Relaxed structures from a DFT study of interstitial O at the Si core of the Frank partial of vacancy type in SiC (P63mc)

They can include metastable forms and reference structures, such as a clean host or a free molecule. Learned potentials proposed many of the starting structures, and made any amorphous part.

The defect in the perfect supercell (C384OSi384), relaxed in r2SCAN:
769
Lattice="15.992 -20.1532 0 15.992 20.1532 0 0 0 12.3107" pbc="T T T"
C 17.771 -15.702 -0.001
C 10.661 -13.222 0
Si 14.213 -12.581 -0.001
Si 19.547 -12.582 -0.001
C 8.883 -10.701 0
C 14.214 -10.689 0
C 19.547 -10.69 0
Si 10.659 -10.073 0
Si 15.991 -10.067 0
Si 21.324 -10.071 -0.001
C 10.659 -8.185 0
C 15.991 -8.18 0
C 21.324 -8.184 -0.001
Si 7.107 -7.562 -0.001
Si 12.436 -7.553 0
Si 17.769 -7.551 0
Si 23.101 -7.556 -0.001
C 7.106 -5.666 0
C 12.436 -5.659 0
C 17.769 -5.658 0
C 23.102 -5.662 -0.001
Si 5.33 -5.047 0
Si 10.659 -5.038 0.001
Si 15.992 -5.036 0
Si 21.325 -5.037 -0.001
C 5.32 -3.154 0.006
C 26.661 -3.153 -0.001
C 10.658 -3.15 0.001
C 15.992 -3.149 0
C 21.326 -3.149 -0.001
Si 3.536 -2.527 0.013
Si 8.881 -2.52 0.002
Si 14.214 -2.519 0.001
Si 19.549 -2.519 0
Si 24.884 -2.52 -0.001
C 3.538 -0.62 0.024
C 8.882 -0.625 0.003
C 14.215 -0.626 0.001
C 19.549 -0.626 0
C 24.885 -0.625 0
Si 5.325 0.003 0.008
Si 10.659 -0.002 0.002
Si 15.993 -0.004 0
Si 21.327 -0.003 0
Si 26.663 -0.001 0
C 5.33 1.896 0.005
C 10.659 1.886 0.001
C 15.992 1.883 0
C 21.326 1.885 0
C 26.659 1.89 0
Si 7.108 2.522 0.001
Si 12.437 2.514 0.001
Si 17.77 2.513 0
Si 23.103 2.516 0
C 7.109 4.417 0
C 12.437 4.408 0
C 17.769 4.406 -0.001
C 23.102 4.411 0
C 28.433 4.424 -0.001
Si 10.66 5.033 0
Si 15.992 5.027 -0.001
Si 21.325 5.031 -0.001
Si 26.655 5.041 -0.001
C 10.659 6.92 0
C 15.991 6.914 -0.001
C 21.324 6.919 -0.001
Si 14.213 7.543 -0.001
Si 19.547 7.545 -0.001
Si 8.883 7.556 0
Si 24.876 7.557 0
C 8.883 9.45 -0.001
Si 10.659 10.069 -0.001
O 16.612 18.723 1.078
Si 15.101 -17.588 1.534
C 15.101 -15.702 1.54
Si 13.324 -15.097 1.539
Si 18.663 -15.09 1.54
C 13.324 -13.211 1.539
C 18.66 -13.206 1.54
Si 11.547 -12.588 1.538
Si 16.88 -12.579 1.539
C 11.548 -10.694 1.539
C 16.881 -10.687 1.539
C 22.211 -10.695 1.539
Si 13.325 -10.069 1.539
Si 18.658 -10.067 1.539
C 7.995 -8.191 1.539
C 13.325 -8.182 1.539
C 18.658 -8.181 1.539
C 23.989 -8.188 1.538
Si 9.771 -7.556 1.539
Si 15.102 -7.551 1.539
Si 20.436 -7.553 1.538
Si 25.766 -7.56 1.537
C 9.771 -5.662 1.54
C 15.102 -5.658 1.539
C 20.436 -5.659 1.538
C 25.768 -5.665 1.536
Si 7.994 -5.041 1.54
Si 13.325 -5.037 1.539
Si 18.658 -5.036 1.538
Si 23.992 -5.039 1.537
C 2.685 -3.236 1.548
C 7.992 -3.152 1.541
C 23.993 -3.151 1.538
C 29.332 -3.157 1.535
C 13.325 -3.149 1.54
C 18.659 -3.149 1.539
Si 6.214 -2.521 1.542
Si 11.547 -2.519 1.54
Si 16.881 -2.519 1.539
Si 22.216 -2.519 1.538
Si 27.554 -2.521 1.536
C 6.218 -0.624 1.544
C 11.548 -0.625 1.54
C 16.882 -0.626 1.539
C 22.217 -0.625 1.538
C 27.557 -0.624 1.539
Si 7.995 0 1.542
Si 13.326 -0.003 1.54
Si 18.66 -0.003 1.539
Si 23.994 -0.002 1.538
Si 29.338 0.002 1.534
C 7.995 1.889 1.541
C 13.326 1.884 1.54
C 18.659 1.884 1.539
C 23.992 1.887 1.538
C 29.327 1.897 1.538
C 2.697 1.984 1.547
Si 9.772 2.517 1.54
Si 15.103 2.513 1.539
Si 20.437 2.514 1.538
Si 25.77 2.52 1.538
Si 4.464 2.567 1.543
C 4.456 4.45 1.541
C 9.772 4.411 1.54
C 15.103 4.406 1.539
C 20.436 4.408 1.538
C 25.768 4.415 1.538
Si 7.996 5.039 1.54
Si 13.325 5.029 1.539
Si 18.658 5.028 1.538
Si 23.99 5.035 1.538
C 7.995 6.928 1.539
C 13.325 6.916 1.539
C 18.658 6.915 1.538
C 23.989 6.924 1.538
Si 11.547 7.549 1.539
Si 16.881 7.542 1.538
Si 6.22 7.565 1.539
Si 22.212 7.551 1.538
C 11.546 9.442 1.538
C 16.881 9.434 1.538
C 22.212 9.445 1.538
Si 7.996 10.077 1.538
Si 13.322 10.058 1.537
Si 18.659 10.054 1.539
Si 23.987 10.073 1.539
C 13.32 11.943 1.537
C 18.662 11.938 1.539
Si 15.097 12.554 1.539
Si 20.443 12.567 1.539
C 15.099 14.438 1.538
C 20.453 14.455 1.54
Si 18.682 15.035 1.539
Si 13.333 15.099 1.535
Si 16.857 17.207 1.499
C 0.915 -0.15 1.588
Si 2.735 0.123 1.561
C 15.982 -18.169 3.109
Si 17.775 -17.586 3.09
C 17.771 -15.702 3.083
Si 15.99 -15.089 3.083
C 10.661 -13.223 3.078
C 15.992 -13.205 3.08
C 21.325 -13.213 3.082
Si 14.213 -12.581 3.078
Si 19.548 -12.582 3.08
C 8.884 -10.701 3.078
C 14.214 -10.689 3.078
C 19.547 -10.689 3.079
Si 10.659 -10.073 3.078
Si 15.992 -10.067 3.078
Si 21.324 -10.071 3.078
C 10.659 -8.185 3.078
C 15.991 -8.18 3.078
C 21.324 -8.183 3.077
Si 7.108 -7.562 3.079
Si 12.436 -7.553 3.078
Si 17.769 -7.551 3.078
Si 23.101 -7.556 3.077
C 7.108 -5.667 3.08
C 12.436 -5.659 3.078
C 17.769 -5.658 3.077
C 23.102 -5.662 3.076
Si 5.332 -5.048 3.08
Si 10.659 -5.038 3.079
Si 15.992 -5.036 3.078
Si 21.325 -5.037 3.077
Si 26.657 -5.042 3.075
C 5.324 -3.155 3.079
C 26.661 -3.152 3.074
C 10.658 -3.15 3.079
C 15.992 -3.149 3.078
C 21.326 -3.149 3.077
Si 3.544 -2.529 3.077
Si 8.881 -2.52 3.08
Si 14.214 -2.519 3.078
Si 19.549 -2.519 3.077
Si 24.884 -2.52 3.076
C 3.559 -0.622 3.081
C 8.882 -0.625 3.081
C 14.215 -0.626 3.079
C 19.549 -0.626 3.077
C 24.885 -0.625 3.076
C 30.234 -0.62 3.077
Si 5.337 0.002 3.085
Si 10.66 -0.002 3.08
Si 15.993 -0.004 3.078
Si 21.327 -0.003 3.077
Si 26.663 0 3.075
C 5.333 1.897 3.081
C 10.66 1.886 3.079
C 15.992 1.884 3.078
C 21.326 1.885 3.077
C 26.659 1.89 3.077
Si 7.11 2.523 3.082
Si 12.437 2.515 3.079
Si 17.77 2.513 3.078
Si 23.103 2.516 3.077
Si 28.435 2.526 3.077
C 7.109 4.418 3.08
C 12.437 4.408 3.078
C 17.769 4.406 3.077
C 23.102 4.411 3.077
C 28.433 4.423 3.078
Si 10.66 5.033 3.079
Si 15.992 5.028 3.078
Si 21.325 5.031 3.077
Si 26.655 5.041 3.077
Si 5.337 5.055 3.083
C 10.659 6.921 3.078
C 15.991 6.915 3.077
C 21.324 6.919 3.078
Si 14.214 7.544 3.077
Si 19.547 7.545 3.078
Si 8.884 7.556 3.078
Si 24.876 7.557 3.078
C 14.213 9.437 3.077
C 19.548 9.438 3.079
C 8.883 9.451 3.078
Si 10.66 10.07 3.077
Si 15.992 10.053 3.078
Si 21.324 10.064 3.079
C 15.991 11.937 3.08
C 10.661 11.959 3.076
C 21.325 11.95 3.081
Si 12.438 12.584 3.076
Si 17.771 12.561 3.081
C 12.441 14.481 3.075
C 17.771 14.451 3.082
Si 15.98 15.035 3.098
C 15.989 16.917 3.099
Si 14.235 17.626 3.069
Si 15.974 -20.03 3.15
Si 15.095 -17.585 4.637
C 15.097 -15.702 4.629
Si 13.322 -15.098 4.62
Si 18.66 -15.096 4.622
C 13.323 -13.212 4.617
C 18.659 -13.21 4.62
Si 11.547 -12.588 4.617
Si 16.882 -12.58 4.618
C 11.548 -10.694 4.617
C 16.881 -10.688 4.617
C 22.212 -10.695 4.618
Si 7.996 -10.08 4.617
Si 13.325 -10.069 4.617
Si 18.658 -10.067 4.617
C 7.996 -8.191 4.618
C 13.325 -8.182 4.617
C 18.658 -8.181 4.617
C 23.989 -8.188 4.616
Si 9.771 -7.556 4.617
Si 15.102 -7.551 4.617
Si 20.435 -7.553 4.616
Si 25.766 -7.56 4.615
C 9.771 -5.662 4.618
C 15.102 -5.658 4.617
C 20.436 -5.659 4.616
C 25.767 -5.665 4.614
Si 7.994 -5.04 4.618
Si 13.325 -5.036 4.617
Si 18.658 -5.036 4.616
Si 23.991 -5.039 4.614
C 2.664 -3.155 4.618
C 7.992 -3.151 4.618
C 23.993 -3.15 4.614
C 29.328 -3.155 4.61
C 13.325 -3.149 4.617
C 18.659 -3.149 4.616
Si 6.215 -2.521 4.619
Si 11.547 -2.519 4.618
Si 16.881 -2.519 4.617
Si 22.216 -2.519 4.615
Si 27.551 -2.521 4.613
C 0.884 -0.622 4.625
C 6.22 -0.624 4.623
C 11.548 -0.625 4.619
C 16.882 -0.626 4.617
C 22.216 -0.625 4.615
C 27.551 -0.624 4.614
Si 2.664 0.004 4.621
Si 7.996 -0.001 4.621
Si 13.326 -0.003 4.618
Si 18.66 -0.003 4.616
Si 23.994 -0.002 4.615
Si 29.327 0.003 4.617
C 2.664 1.898 4.619
C 7.996 1.888 4.62
C 13.326 1.884 4.617
C 18.659 1.884 4.616
C 23.992 1.887 4.615
C 29.322 1.897 4.618
Si 4.443 2.527 4.62
Si 9.772 2.517 4.619
Si 15.103 2.513 4.617
Si 20.436 2.514 4.616
Si 25.768 2.519 4.615
C 4.442 4.424 4.618
C 9.772 4.412 4.618
C 15.102 4.406 4.616
C 20.436 4.408 4.616
C 25.767 4.415 4.616
Si 7.997 5.039 4.619
Si 13.325 5.03 4.617
Si 18.658 5.028 4.616
Si 23.99 5.035 4.616
C 7.996 6.928 4.618
C 13.325 6.917 4.617
C 18.658 6.915 4.617
C 23.989 6.924 4.616
Si 16.881 7.543 4.616
Si 6.221 7.565 4.619
Si 11.548 7.55 4.617
Si 22.212 7.551 4.617
C 11.547 9.444 4.616
C 16.882 9.435 4.617
C 22.212 9.445 4.618
Si 7.997 10.077 4.617
Si 13.324 10.062 4.615
Si 18.659 10.059 4.618
C 13.322 11.948 4.615
C 18.66 11.946 4.62
Si 15.099 12.565 4.622
Si 20.434 12.585 4.617
C 15.094 14.453 4.63
C 20.433 14.482 4.617
Si 13.326 15.105 4.615
Si 18.656 15.102 4.617
Si 16.881 17.624 4.609
Si 15.991 -20.15 6.168
C 15.991 -18.255 6.158
Si 17.768 -17.624 6.16
C 17.768 -15.727 6.157
Si 15.992 -15.094 6.161
C 10.661 -13.223 6.155
C 15.994 -13.209 6.158
C 21.323 -13.221 6.157
Si 14.215 -12.584 6.156
Si 19.548 -12.585 6.158
C 8.884 -10.701 6.156
C 14.215 -10.691 6.156
C 19.547 -10.691 6.156
Si 10.66 -10.074 6.156
Si 15.992 -10.067 6.156
Si 21.324 -10.071 6.156
C 10.66 -8.186 6.156
C 15.991 -8.18 6.155
C 21.323 -8.184 6.155
Si 7.106 -7.56 6.156
Si 12.437 -7.553 6.156
Si 17.769 -7.551 6.155
Si 23.101 -7.555 6.154
C 7.105 -5.665 6.157
C 12.436 -5.659 6.156
C 17.769 -5.658 6.155
C 23.101 -5.661 6.153
Si 5.328 -5.043 6.157
Si 10.659 -5.038 6.156
Si 15.992 -5.036 6.155
Si 21.325 -5.037 6.154
Si 26.655 -5.041 6.153
C 5.326 -3.152 6.158
C 26.659 -3.152 6.152
C 10.658 -3.15 6.157
C 15.992 -3.148 6.156
C 21.326 -3.149 6.154
Si 3.55 -2.52 6.16
Si 8.881 -2.52 6.158
Si 14.214 -2.519 6.156
Si 19.548 -2.519 6.155
Si 24.881 -2.52 6.153
C 3.55 -0.623 6.161
C 8.882 -0.625 6.16
C 14.215 -0.626 6.156
C 19.549 -0.626 6.155
C 24.882 -0.625 6.154
C 30.209 -0.624 6.157
Si 5.327 0.001 6.161
Si 10.659 -0.003 6.158
Si 15.993 -0.004 6.156
Si 21.327 -0.003 6.154
Si 26.659 -0.001 6.154
C 5.329 1.891 6.159
C 10.66 1.885 6.157
C 15.992 1.883 6.155
C 21.325 1.885 6.154
C 26.655 1.889 6.155
Si 7.106 2.52 6.158
Si 12.437 2.514 6.156
Si 17.77 2.513 6.155
Si 23.102 2.516 6.154
Si 28.43 2.524 6.155
C 7.106 4.415 6.157
C 12.437 4.408 6.156
C 17.769 4.406 6.155
C 23.101 4.411 6.154
C 28.429 4.421 6.156
Si 5.33 5.043 6.158
Si 10.66 5.034 6.156
Si 15.992 5.028 6.155
Si 21.324 5.031 6.155
Si 26.653 5.041 6.155
C 10.66 6.922 6.156
C 15.991 6.914 6.155
C 21.324 6.919 6.155
Si 14.215 7.546 6.155
Si 19.547 7.547 6.155
Si 8.885 7.557 6.156
Si 24.876 7.557 6.155
C 14.215 9.44 6.154
C 19.548 9.44 6.156
C 8.884 9.451 6.155
Si 10.661 10.071 6.155
Si 15.994 10.058 6.155
Si 21.323 10.069 6.156
C 15.994 11.945 6.156
C 10.661 11.96 6.154
C 21.323 11.958 6.156
Si 12.437 12.588 6.153
Si 17.769 12.582 6.155
C 12.437 14.484 6.152
C 17.768 14.48 6.155
Si 15.991 15.103 6.155
C 15.993 16.997 6.15
Si 14.217 17.631 6.153
Si 15.104 -17.624 7.695
C 15.103 -15.727 7.693
Si 13.326 -15.107 7.694
Si 18.657 -15.106 7.696
C 13.327 -13.218 7.694
C 18.659 -13.216 7.695
Si 11.549 -12.591 7.694
Si 16.883 -12.579 7.694
C 11.549 -10.696 7.694
C 16.882 -10.687 7.694
C 22.211 -10.697 7.694
Si 7.995 -10.079 7.694
Si 13.326 -10.07 7.694
Si 18.659 -10.067 7.694
C 7.995 -8.19 7.695
C 13.325 -8.182 7.694
C 18.658 -8.18 7.694
C 23.988 -8.188 7.693
Si 9.771 -7.556 7.695
Si 15.102 -7.551 7.694
Si 20.435 -7.552 7.694
Si 25.764 -7.56 7.692
C 9.77 -5.662 7.695
C 15.102 -5.658 7.694
C 20.436 -5.659 7.693
C 25.765 -5.665 7.691
Si 7.993 -5.04 7.696
Si 13.325 -5.036 7.695
Si 18.658 -5.036 7.694
Si 23.99 -5.039 7.692
C 2.661 -3.154 7.698
C 7.991 -3.151 7.697
C 23.992 -3.15 7.692
C 29.32 -3.155 7.69
C 13.325 -3.149 7.695
C 18.659 -3.149 7.694
Si 6.213 -2.52 7.699
Si 11.547 -2.519 7.696
Si 16.881 -2.519 7.694
Si 22.215 -2.519 7.693
Si 27.545 -2.521 7.692
C 0.886 -0.624 7.705
C 6.214 -0.624 7.7
C 11.548 -0.626 7.696
C 16.882 -0.626 7.694
C 22.215 -0.626 7.693
C 27.545 -0.625 7.693
Si 2.662 0.002 7.703
Si 7.992 -0.001 7.698
Si 13.326 -0.003 7.695
Si 18.66 -0.004 7.694
Si 23.993 -0.002 7.693
Si 29.32 0.003 7.696
C 2.663 1.893 7.699
C 7.993 1.887 7.697
C 13.326 1.884 7.695
C 18.659 1.884 7.694
C 23.99 1.886 7.693
C 29.319 1.894 7.693
Si 4.44 2.523 7.698
Si 9.771 2.517 7.696
Si 15.103 2.513 7.694
Si 20.437 2.514 7.694
Si 25.766 2.519 7.693
C 4.441 4.419 7.696
C 9.771 4.411 7.695
C 15.103 4.406 7.694
C 20.436 4.408 7.694
C 25.765 4.415 7.693
Si 7.995 5.038 7.695
Si 13.326 5.03 7.694
Si 18.659 5.028 7.694
Si 23.988 5.036 7.693
C 7.995 6.926 7.695
C 13.325 6.917 7.693
C 18.659 6.915 7.693
C 23.988 6.924 7.694
Si 16.882 7.542 7.692
Si 6.22 7.561 7.695
Si 11.549 7.551 7.694
Si 22.212 7.552 7.694
C 11.549 9.446 7.693
C 16.884 9.434 7.691
C 22.212 9.447 7.694
Si 7.996 10.077 7.694
Si 13.326 10.065 7.693
Si 18.659 10.063 7.693
C 13.326 11.954 7.691
C 18.658 11.953 7.693
Si 15.104 12.58 7.69
Si 20.433 12.589 7.694
C 15.103 14.477 7.687
C 20.432 14.485 7.695
Si 13.326 15.107 7.691
Si 18.655 15.108 7.696
Si 16.876 17.63 7.696
Si 15.989 -20.146 9.244
C 15.988 -18.251 9.232
Si 17.765 -17.624 9.237
C 17.767 -15.727 9.235
Si 15.991 -15.092 9.227
C 10.66 -13.223 9.232
C 15.994 -13.207 9.229
C 21.323 -13.221 9.233
Si 14.214 -12.583 9.232
Si 19.547 -12.585 9.232
C 8.884 -10.701 9.232
C 14.215 -10.69 9.233
C 19.547 -10.691 9.232
Si 10.66 -10.074 9.233
Si 15.992 -10.067 9.233
Si 21.324 -10.071 9.232
C 10.66 -8.185 9.233
C 15.991 -8.18 9.233
C 21.324 -8.184 9.232
Si 7.106 -7.56 9.233
Si 12.436 -7.553 9.233
Si 17.769 -7.551 9.233
Si 23.101 -7.556 9.232
C 7.104 -5.665 9.234
C 12.436 -5.659 9.233
C 17.769 -5.658 9.233
C 23.102 -5.661 9.232
Si 5.327 -5.043 9.235
Si 10.659 -5.038 9.234
Si 15.992 -5.036 9.233
Si 21.325 -5.037 9.232
Si 26.653 -5.041 9.229
C 5.324 -3.152 9.238
C 26.656 -3.152 9.23
C 10.658 -3.15 9.235
C 15.992 -3.148 9.233
C 21.326 -3.149 9.232
Si 3.545 -2.521 9.242
Si 8.88 -2.52 9.236
Si 14.214 -2.519 9.234
Si 19.549 -2.519 9.233
Si 24.881 -2.52 9.232
C 3.547 -0.624 9.246
C 8.88 -0.625 9.237
C 14.215 -0.626 9.234
C 19.549 -0.626 9.233
C 24.881 -0.625 9.233
C 30.208 -0.624 9.233
Si 5.324 0 9.24
Si 10.658 -0.003 9.235
Si 15.993 -0.004 9.233
Si 21.327 -0.003 9.233
Si 26.659 -0.001 9.233
C 5.327 1.89 9.238
C 10.659 1.885 9.234
C 15.992 1.883 9.233
C 21.326 1.885 9.233
C 26.654 1.889 9.231
Si 7.104 2.52 9.236
Si 12.437 2.514 9.233
Si 17.77 2.513 9.233
Si 23.102 2.516 9.233
Si 28.428 2.526 9.231
C 7.106 4.415 9.234
C 12.437 4.408 9.233
C 17.769 4.406 9.232
C 23.102 4.411 9.233
C 28.428 4.422 9.231
Si 5.33 5.043 9.235
Si 10.66 5.033 9.233
Si 15.992 5.028 9.232
Si 21.324 5.031 9.232
Si 26.652 5.041 9.232
C 10.66 6.921 9.232
C 15.992 6.914 9.232
C 21.324 6.919 9.232
Si 14.214 7.545 9.232
Si 19.547 7.546 9.231
Si 8.884 7.556 9.233
Si 24.876 7.557 9.232
C 14.214 9.438 9.231
C 19.548 9.439 9.23
C 8.883 9.45 9.232
Si 10.66 10.07 9.232
Si 15.994 10.053 9.227
Si 21.323 10.068 9.232
C 15.995 11.935 9.222
C 10.659 11.959 9.23
C 21.323 11.958 9.232
Si 12.435 12.584 9.229
Si 17.768 12.579 9.231
C 12.433 14.48 9.226
C 17.766 14.477 9.233
Si 15.987 15.096 9.226
C 15.988 16.991 9.229
Si 14.215 17.63 9.23
Si 15.089 -17.577 10.748
C 15.08 14.415 10.73
C 15.094 -15.694 10.756
Si 13.32 -15.094 10.767
Si 18.659 -15.096 10.771
C 13.322 -13.209 10.771
C 18.659 -13.21 10.77
Si 11.546 -12.587 10.771
Si 16.881 -12.58 10.771
C 11.547 -10.694 10.772
C 16.881 -10.688 10.771
C 22.212 -10.695 10.771
Si 7.995 -10.08 10.771
Si 13.325 -10.069 10.771
Si 18.658 -10.068 10.771
C 7.995 -8.191 10.771
C 13.325 -8.182 10.772
C 18.658 -8.181 10.771
C 23.989 -8.188 10.771
Si 9.771 -7.556 10.772
Si 15.102 -7.551 10.772
Si 20.435 -7.553 10.771
Si 25.766 -7.56 10.77
C 9.77 -5.662 10.772
C 15.102 -5.658 10.772
C 20.436 -5.659 10.771
C 25.767 -5.665 10.77
Si 7.993 -5.04 10.773
Si 13.325 -5.036 10.772
Si 18.659 -5.036 10.772
Si 23.991 -5.039 10.771
C 2.656 -3.157 10.781
C 7.99 -3.151 10.775
C 23.993 -3.15 10.771
C 29.32 -3.161 10.766
C 13.325 -3.149 10.773
C 18.659 -3.149 10.772
Si 6.211 -2.521 10.778
Si 11.547 -2.519 10.773
Si 16.882 -2.519 10.772
Si 22.216 -2.519 10.771
Si 27.549 -2.522 10.769
C 0.874 -0.617 10.793
C 6.212 -0.624 10.779
C 11.548 -0.626 10.773
C 16.882 -0.626 10.772
C 22.216 -0.626 10.772
C 27.55 -0.624 10.772
Si 2.651 0.002 10.787
Si 7.991 -0.001 10.776
Si 13.326 -0.003 10.773
Si 18.66 -0.004 10.772
Si 23.994 -0.002 10.772
Si 29.327 0.006 10.774
C 2.66 1.897 10.78
C 7.994 1.888 10.774
C 13.326 1.884 10.772
C 18.659 1.884 10.772
C 23.992 1.886 10.772
C 29.318 1.901 10.766
Si 4.439 2.526 10.776
Si 9.771 2.517 10.773
Si 15.103 2.513 10.772
Si 20.437 2.514 10.771
Si 25.768 2.519 10.772
C 4.441 4.423 10.775
C 9.772 4.411 10.772
C 15.103 4.406 10.771
C 20.436 4.408 10.771
C 25.767 4.415 10.771
Si 7.996 5.038 10.772
Si 13.325 5.029 10.771
Si 18.659 5.028 10.771
Si 23.99 5.035 10.771
C 7.996 6.927 10.771
C 13.325 6.916 10.771
C 18.659 6.915 10.771
C 23.989 6.924 10.771
Si 11.547 7.548 10.771
Si 16.881 7.542 10.77
Si 6.22 7.564 10.77
Si 22.212 7.551 10.771
C 11.545 9.44 10.771
C 16.881 9.434 10.769
C 22.212 9.445 10.77
Si 7.996 10.077 10.771
Si 13.321 10.055 10.77
Si 18.659 10.057 10.768
C 13.316 11.938 10.767
C 18.66 11.942 10.766
Si 15.092 12.545 10.751
Si 20.434 12.584 10.771
C 20.432 14.481 10.773
Si 13.325 15.097 10.762
Si 18.652 15.099 10.775
Si 16.862 17.609 10.788
C 15.95 16.799 12.236
Si 15.982 -20.023 12.296
C 15.967 -18.152 12.268
Si 17.766 -17.588 12.307
Si 15.989 -15.09 12.305
C 15.991 -13.205 12.309
C 21.325 -13.214 12.309
Si 26.658 -5.042 12.308
C 30.231 -0.617 12.307
Si 28.435 2.527 12.308
Si 5.336 5.054 12.309
C 14.212 9.435 12.309
C 19.547 9.438 12.309
Si 15.991 10.052 12.308
Si 21.324 10.063 12.308
C 15.989 11.936 12.304
C 10.66 11.958 12.309
C 21.325 11.95 12.307
Si 12.438 12.581 12.308
Si 17.773 12.554 12.306
C 17.772 14.438 12.306
C 12.441 14.479 12.307
Si 15.963 14.978 12.26
Si 14.239 17.609 12.302
